With rev-vdW-DF2, we obtain for the band of the Si-O stretch of O bonded to Hf and Si (mixed with the Hf-O stretch of O bonded to Hf and Si; one mode per cell) at the reacting site after the step O-HfCl3* + H2 → O-HfHCl2* + HCl (earlier: HfCl4 binds at O-H and loses Cl as HCl) on α-cristobalite SiO2(101) with 4.9 single silanols per nm² (1.6 nm² cell) (remark: the product may have lower forms) an average length of the stretching bonds of 1.629 Å. With PBEsol, we obtain for the band of the C-H stretch of CH3 bonded to N (the higher in wavenumber of 2 such; one mode per cell) at the reacting site after the step SiMe3(NMe2) → SiMe3* + NMe2* on Ru(0001) with a (2×2) O adlayer at quarter-monolayer coverage in hcp hollows (supercell cross-section 1.0 nm²) (remark: the product may have lower forms) an average length of the stretching bonds of 1.111 Å.